Computed values

An ultrathin sheet of Ta2TiPt2Se10 (Cm, No. 8) (2 layers) was studied in rVV10, where its workfunction equals 5.28 eV.
A neutral interstitial Cu atom (Cu_i) in CaSe2O5 (C2/c, No. 15) (32-atom cell) was studied in r2SCAN+D3(BJ)-ATM (remark: doubtful: differences from other cells or methods may come from unequal k-meshes, smearings or other settings), where its highest spin magnetic moment among all atomic sites equals 0.175 Bohr magnetons.
Within PBEsol, a neutral missing Mo atom (v_Mo) in MoPt9Cu2 (P4/mmm, No. 123) (48-atom cell) is found to have a density of states N(E) averaged over approximately E_F ± 0.4 eV of 0.952 states/eV per atom.
The (100) surface plane of Ti2W2CN (I-4m2, No. 119) (6.3 Å film) was studied in optPBE-vdW (remark: doubtful: it includes the strain energy of another functional's geometry), where its specific surface energy equals 2.21 J/m².
Au7In6Sn2 (R3, No. 146) was studied in LDA, where its density of states N(E) averaged over approximately E_F ± 0.4 eV equals 0.391 states/eV per atom.
Within PBEsol, a neutral Mg-on-In antisite defect (Mg_In) (site 2 of 5) in MgLa3In12 (P4/mmm, No. 123) (32-atom cell, from the pure elements) is found to have a ΔE_f of -0.11 eV.
Within PET-OMat-S (machine-learned potential), In2Ga6As3PSb4 (Fmm2, No. 42) is found to have a cell volume per atom of 27.9 Å3/atom.
Within r²SCAN, Ta3Mo3CN3 (P4mm, No. 99) is found to have a density of states N(E) averaged over approximately E_F ± 0.4 eV of 0.382 states/eV per atom.
Within MACE-MPA-0 (machine-learned potential), LaYO3 (R-3, No. 148) is found to have an incompressibility of 117 GPa.
YCuO3 (Pnma, No. 62) was studied in HSE06, where its calculated maximum gap around the Fermi energy equals 1.646 eV and its calculated gap between the highest occupied and lowest unoccupied levels equals 1.646 eV.
The (101) surface of PtAl4Ge (P4/mmm) (13.8 Å film) was studied in HISS+SOC, where its calculated band gap E_g equals 0.00 eV.
CsIF (I4/mmm, No. 139) was studied in SevenNet-l3i5+D3(BJ) (machine-learned potential) (remark: without LO-TO splitting), where its highest Γ-point phonon frequency equals 245 cm-1.
The (110) surface plane of RuFeIr4 (Pmmm, No. 47) (4.4 Å film) was studied in PBEsol, where its density of states N(E) averaged over approximately E_F ± 0.2 eV equals 1.399 states/eV per atom, its spin polarization near E_F equals -0.22 % and its highest spin magnetic moment among all atomic sites equals 2.719 Bohr magnetons.
Within HSE06, MgAl2S4 (I-42m) is found to have a heat of formation of -1.30 eV/atom.
The (11-20) surface plane of BaSrRhGe (R3m, No. 160) (6.5 Å film) was studied in r2SCAN+SOC, where its workfunction equals 2.50 eV.
A Ta dopant on a Zr site (Ta_Zr) in ZrMnGa5 (P4/mmm, No. 123) (1 in 4) was studied in SevenNet-l3i5 (machine-learned potential), where its substitution energy E_sub equals 1.39 eV.
The (010) surface of TiTa2Mo (Immm) (6.9 Å film) was studied in HSE06 (remark: doubtful: it includes the strain energy of another functional's geometry), where its specific surface energy equals 2.51 J/m².
Within r2SCAN+rVV10, SrGe2I3Br3 (Cm, No. 8) is found to have a calculated band gap E_g of 2.58 eV.
The (110) surface of VAu3 (P4/nmm) (6.6 Å film) was studied in PBEsol, where its net magnetization equals 0.23 μB per atom.
Within r2SCAN+SOC, the (010) surface plane of Ba3In2Ge2 (Immm, No. 71) (10.1 Å film) (remark: doubtful: it includes the strain energy of another functional's geometry) is found to have a specific surface energy of 0.69 J/m².
Within HSE06, Ga substituting for Ge in Mn2Co3Ge (P-3m1) (1 in 6) (remark: doubtful: it includes the strain energy of another functional's geometry) is found to have a substitution energy E_sub of 0.35 eV.
The (11-20) surface plane of TiNb2Ru3 (P-3m1, No. 164) (4.4 Å film) was studied in r2SCAN+SOC, where its workfunction equals 4.37 eV.
The (010) surface plane of Pd5Au4Ag2 (P-1, No. 2) (4.8 Å film) was studied in PET-MAD-S 1.6 (machine-learned potential), where its specific surface energy equals 1.35 J/m².
The (001) surface plane of scheelite ScVO4 (10.5 Å film) was studied in HSE06, where its specific surface energy equals 0.52 J/m².
Within PBEsol, the (11-20) surface of CoPd4Ni3 (P3m1) (6.6 Å film) is found to have a workfunction of 4.74 eV.
A neutral Ir-on-Ni antisite in IrNiCu2Al4 (Cmm2) (32-atom cell) was studied in MS-PBEl, where its density of states N(E) averaged over approximately E_F ± 0.4 eV equals 0.240 states/eV per atom.
A B dopant on an O site (B_O) (5-fold site) in Ca5Ir3O12 (P-62m, No. 189) (1 in 24) was studied in r²SCAN (remark: doubtful: the average over energy may be far from the value at the Fermi level itself, and can even change the other way), where its density of states N(E) averaged over approximately E_F ± 0.4 eV equals 0.504 states/eV per atom.
A neutral missing Pd atom (v_Pd) (site 2 of 2) in Sc5Pd4Zn (P4/mmm, No. 123) (40-atom cell, from the pure elements) was studied in LDA (remark: doubtful: it includes the strain energy of another functional's geometry), where its ΔE_f equals 2.49 eV.
Within r2SCAN+SOC, the (110) surface plane of La4CuZn (P4/mmm, No. 123) (5.2 Å film) is found to have a density of states N(E) averaged over approximately E_F ± 0.2 eV of 1.296 states/eV per atom.
Within r²SCAN, V4AuC3 (P6_3/mmc, No. 194) is found to have a heat of formation of -0.55 eV/atom.
The (001) surface plane of Y2C (Fd-3m, No. 227) (12.8 Å film) was studied in r²SCAN, where its calculated band gap E_g equals 0.00 eV. As measured, bulk Y2C (R-3m) has a band gap of 0 eV (metallic, no gap).
Within r²SCAN, Ti3Se5 (P-1) is found to have an a-axis length of 6.238 Å, a b-axis lattice constant of 7.043 Å and a lattice parameter c of 8.665 Å.